PBEsol run on Be2Zn2TeSe3 in Pm, -2% biaxial strain in the (100) plane finished: static k value = 9.3